Calculated properties

With rev-vdW-DF2//r²SCAN+rVV10, we obtain for the reaction O(surface) + Cl2(g) → 2 Cl(surface) + 1/2 O2(g) on Cl-substituted m-ZrO2(-111), initially bare, with 0.8 O per nm² removed and 2 Cl added for each (1.33 nm² cell) (remark: not checked against measurements) a mean reaction energy (from zero up to this coverage) of -1.42 eV.